Calculated properties

compound, symmetry, system, functional, remark, result
Ca3Al2O6, I4/mmm, "Se substituting for O (next to 1 Al), 1 in 30", CAM-B3LYP, -, theoretical max. energy gap near E_F 7.527 eV; theoretical electronic gap between occupied and empty levels 7.527 eV
Ti2Ni2AlBi, I-42d, "(110) surface, 10.3 Å film", DFT (LDA), doubtful: it includes the strain energy of another functional's geometry, surface energy per unit area 2.0 J m⁻²
Pd2NiSb6(10-10), "P-31m, No. 162", 17.2-Å-thick slab, DFT (PBEsol), -, work function φ 4.6 eV
CaNi3Al2, "P6/mmm, No. 191", "neutral Al antisite on the Ni site, supercell size: 36 atoms", DFT (r2SCAN), -, electronic DOS in a window of about ±0.4 eV centered on the Fermi energy 0.453 states/eV per atom
Nb3WC4, "R-3m, No. 166", -, HSE12, -, electronic DOS in a window of about ±0.2 eV centered on the Fermi energy 0.280 states/eV per atom
Mg3BeTe4, "P-43m, No. 215", -, SevenNet-l3i5+D3(BJ) (machine-learned potential), -, mean atomic volume 30 Å3/atom
Y6C2N, C2/m, -, DFT (PBEsol), -, electronic DOS in a window of about ±0.4 eV centered on the Fermi energy 0.814 states/eV per atom
MnPd6In, "P4/mmm, No. 123", -, PBEsol+DMFT, -, max. long-lived d moment (PM state) 4.110 Bohr magnetons; maximum instantaneous local moment of a d shell 4.193 Bohr magnetons